When *CH3CH(CH3)OH → *CH3CH(CH3)O + *H on CO*-precovered Ir(111), 7.8 CO* nm⁻² (1.03 nm² cell) is calculated with harmonic transition-state theory on RPBE//rev-vdW-DF2 (remark: the layer rearranges into a higher form than its reference, and a lower one may exist; may be too fast, as any rise to the separated fragments isn't counted; the reactant is unbound in this method, so this means little), the lg(k_fwd/s⁻¹) at 200 °C is 3.8, the lg(k_fwd/s⁻¹) at 300 °C is 5.3 and the lg(k_fwd/s⁻¹) at 400 °C is 6.4.

We ran harmonic transition-state theory on r²SCAN+rVV10//rev-vdW-DF2 on the reaction Hf(MeCp)2(NH)* → Hf(MeCp)(NH)* + (MeCp)* on Hf/N-terminated HfN(100) (remark: the same calculation in rev-vdW-DF2 missed its lab check on barriers; an adsorbate's ring lies on the surface, and has nearly left its metal) and found that its lg(k_fwd/s⁻¹) at 200 °C is 10.0, its lg(k_fwd/s⁻¹) at 300 °C is 10.6 and its lg(k_fwd/s⁻¹) at 400 °C is 11.0.

We ran harmonic transition-state theory on RPBE//rev-vdW-DF2 on the elementary step cyclo[CH(SiCl3)CHCHCHCH]* → cyclo[CH(SiCl2)CHCHCHCH]* + Cl* on C54-type TiSi2(131) with mixed Si/Ti termination (lattice setting a < b < c) and found that its lg(k_fwd/s⁻¹) at 200 °C is 5.1, its lg(k_fwd/s⁻¹) at 300 °C is 6.4, its lg(k_fwd/s⁻¹) at 400 °C is 7.2, its log10(k_rev/s⁻¹) at 300 °C, per site at unit coverages is -9.3 and its log10 of the fraction of gas-phase collisions with the surface that lead to reaction at 300 °C is -11.0.

When SiH3CH3* → SiH2CH3* + H* on δ-Ni2Si(100) (b < a < c), Ni-terminated, 13.4 Si nm⁻² precoverage (1.05 nm² cell) is calculated with harmonic transition-state theory on optB88-vdW//rev-vdW-DF2 (remark: the same calculation in rev-vdW-DF2 missed its lab check on clean surfaces' barriers; the surface itself rearranges), the lg(k_fwd/s⁻¹) at 200 °C is 4.4, the lg(k_fwd/s⁻¹) at 300 °C is 5.7, the lg(k_fwd/s⁻¹) at 400 °C is 6.6, the log10(k_rev/s⁻¹) at 300 °C, per site at unit coverages is -3.4 and the log10 of the fraction of gas-phase collisions with the surface that lead to reaction at 300 °C is -5.4.

We ran harmonic transition-state theory on rev-vdW-DF2 on Ta(NH2)I5(ads) → TaI5(ads) + NH2(ads) on ε-TaN(10-11) (N termination) (remark: this method missed its lab check on barriers; the path may rise further; only an estimate, as no saddle converged; a reactant or product has no intact minimum) and found that its lg(k_fwd/s⁻¹) at 200 °C is 9.7, its lg(k_fwd/s⁻¹) at 300 °C is 10.1 and its lg(k_fwd/s⁻¹) at 400 °C is 10.5.

When CH3OH* + Cl* → CH3O* + HCl* over Mo(110) at an Cl precoverage of 8.9 per nm² (1.12 nm² cell) is calculated with harmonic transition-state theory on rev-vdW-DF2 (remark: this method missed its lab check on clean surfaces' barriers; the saddle has no imaginary mode on a rigid slab), the lg(k_f/s⁻¹) at 200 °C, site-normalised, unit coverages is 3.2, the lg(k_f/s⁻¹) at 300 °C, site-normalised, unit coverages is 4.3 and the lg(k_f/s⁻¹) at 400 °C, site-normalised, unit coverages is 5.0.

When the loss of one F atom from adsorbed RuF5 to the Al/Ru-terminated RuAl(110) surface, leaving RuF4* and F* is calculated with harmonic transition-state theory on optB88-vdW//rev-vdW-DF2 (remark: the same calculation in rev-vdW-DF2 missed its lab check on barriers; it probably has a faster way to split; further bonds break past the saddle), the lg(k_fwd/s⁻¹) at 200 °C is 12.7, the lg(k_fwd/s⁻¹) at 300 °C is 12.9, the lg(k_fwd/s⁻¹) at 400 °C is 13.0, the log10(k_rev/s⁻¹) at 300 °C, per site at unit coverages is 3.3 and the log10 of the fraction of gas-phase collisions with the surface that lead to reaction at 300 °C is 0.0.

When the Al(CH3)3F* fragmentation step giving Al(CH3)2F* + CH3* on an Pt(111) slab is calculated with harmonic transition-state theory on optB88-vdW//rev-vdW-DF2 (remark: the same calculation in rev-vdW-DF2 missed its lab check on barriers; a bond is so stretched that an adsorbate may be little more than its pieces), the lg(k_fwd/s⁻¹) at 200 °C is 11.0, the lg(k_fwd/s⁻¹) at 300 °C is 11.2, the lg(k_fwd/s⁻¹) at 400 °C is 11.4 and the log10(k_rev/s⁻¹) at 300 °C, per site at unit coverages is 4.3.

When the reaction Al(N(CH3)2)I2* → Al(N(CH3)2)I* + I* on Al/Cu-terminated θ-CuAl2(101) is calculated with harmonic transition-state theory on RPBE//rev-vdW-DF2, the lg(k_fwd/s⁻¹) at 200 °C is 11.9, the lg(k_fwd/s⁻¹) at 300 °C is 12.0, the lg(k_fwd/s⁻¹) at 400 °C is 12.1, the log10(k_rev/s⁻¹) at 300 °C, per site at unit coverages is 10.7 and the log10 of the fraction of gas-phase collisions with the surface that lead to reaction at 300 °C is 0.0.

When the dissociation of adsorbed Al(C2H5)Cl into adsorbed AlCl and C2H5 on the Al-terminated NiAl(100) surface is calculated with harmonic transition-state theory on rev-vdW-DF2 (remark: this method missed its lab check on barriers), the lg(k_fwd/s⁻¹) at 200 °C is 8.7, the lg(k_fwd/s⁻¹) at 300 °C is 9.3, the lg(k_fwd/s⁻¹) at 400 °C is 9.8 and the log10(k_rev/s⁻¹) at 300 °C, per site at unit coverages is 4.8.

When the reaction TiCpCl3* + SiCl3* → TiCpCl2* + SiCl4* on Si/Ti-terminated Ti5Si3(0001) is calculated with harmonic transition-state theory on rev-vdW-DF2 (remark: this method missed its lab check on barriers; the program warned about an electronic state; close to its periodic image, so may depend on the cell's size; only an estimate, as no saddle converged), the lg(k_f/s⁻¹) at 200 °C, site-normalised, unit coverages is -5.5, the lg(k_f/s⁻¹) at 300 °C, site-normalised, unit coverages is -2.1 and the lg(k_f/s⁻¹) at 400 °C, site-normalised, unit coverages is 0.3.

When the reaction Rh(hfac)(CO)2* → Rh(CO)2* + hfac* on Rh(211) precovered with 5.6 NH per nm² (1.78 nm² cell, hfac: hexafluoroacetylacetonate) is calculated with harmonic transition-state theory on RPBE//rev-vdW-DF2 (remark: a lower path may have been missed; may be too fast, as any rise to the separated fragments isn't counted; DFT didn't follow the whole path; the reactant is unbound in this method, so this means little), the lg(k_fwd/s⁻¹) at 200 °C is 13.0, the lg(k_fwd/s⁻¹) at 300 °C is 13.1 and the lg(k_fwd/s⁻¹) at 400 °C is 13.1.

We ran harmonic transition-state theory on r²SCAN+rVV10//rev-vdW-DF2 on ligand loss from adsorbed Al(CH3CH(CH2)CH3)2(CH2CHCH2) to adsorbed Al(CH3CH(CH2)CH3)(CH2CHCH2) plus adsorbed CH3CH(CH2)CH3 on Al-terminated Ni2Al3(10-11) (remark: the same calculation in rev-vdW-DF2 missed its lab check on barriers; the barrier may be too low, as DFT didn't follow the whole path) and found that its lg(k_fwd/s⁻¹) at 200 °C is 9.2, its lg(k_fwd/s⁻¹) at 300 °C is 9.8, its lg(k_fwd/s⁻¹) at 400 °C is 10.2, its log10(k_rev/s⁻¹) at 300 °C, per site at unit coverages is 4.2 and its log10 of the fraction of gas-phase collisions with the surface that lead to reaction at 300 °C is 0.0.

We ran harmonic transition-state theory on rev-vdW-DF2 on the reaction Zr(CH3C(CH2)CH3)Cl3* → ZrCl3* + CH3C(CH2)CH3* on Al-terminated D023-ZrAl3(110) (remark: this method missed its lab check on barriers) and found that its lg(k_fwd/s⁻¹) at 200 °C is 0.9, its lg(k_fwd/s⁻¹) at 300 °C is 3.1, its lg(k_fwd/s⁻¹) at 400 °C is 4.7 and its log10(k_rev/s⁻¹) at 300 °C, per site at unit coverages is 6.4.

When the reaction TiCpCl3* → Ti(cyclo[CCHCHCHCH])Cl3* + H* on Al-terminated γ-TiAl(110) precovered with 17.5 Al per nm² (1.37 nm² cell) is calculated with harmonic transition-state theory on optB88-vdW//rev-vdW-DF2 (remark: the same calculation in rev-vdW-DF2 missed its lab check on clean surfaces' barriers; an adsorbed state may be short-lived; the barrier may be too low, as DFT didn't follow the whole path; the saddle is mainly another motion than the bond's breaking; may be too fast, as any rise to the separated fragments isn't counted), the lg(k_fwd/s⁻¹) at 200 °C is 0.5, the lg(k_fwd/s⁻¹) at 300 °C is 2.6 and the lg(k_fwd/s⁻¹) at 400 °C is 4.0.

When the reaction SiH3CH3* → CH3* + SiH3* on Si-terminated tetragonal MoSi2(112) precovered with 1.8 C6H6 per nm² (1.65 nm² cell) is calculated with harmonic transition-state theory on RPBE//rev-vdW-DF2 (remark: the reactant is unbound in this method, so this means little), the lg(k_fwd/s⁻¹) at 200 °C is -9.7, the lg(k_fwd/s⁻¹) at 300 °C is -6.1 and the lg(k_fwd/s⁻¹) at 400 °C is -3.6.